Calculated properties

[r²SCAN+rVV10] a-SiO₂ (4.1 OH/nm²), full inhibitor layer of ethanol (bound by EtOH + OH* → C2H5O* + H2O), 1.45 nm² cell, 3.4 molecules per nm² (remark: this method missed its lab check on layers' densities and losses; one patch of a glass that a learned potential made; the slab has a lower form; this layer may not form): layer-averaged reaction energy per molecule = -0.10 eV, reaction energy for refilling the vacancy left by the most weakly bound molecule = 0.02 eV
[RPBE//r²SCAN+rVV10] clean (111) surface of copper, full inhibitor layer of iodoethane (bound by EtI → C2H5* + I*), 1.48 nm² cell, 2.7 molecules per nm² (remark: r2SCAN+rVV10 missed its lab check on layers' densities and losses): layer-averaged reaction energy per molecule = -0.08 eV, reaction energy for refilling the vacancy left by the most weakly bound molecule = 0.01 eV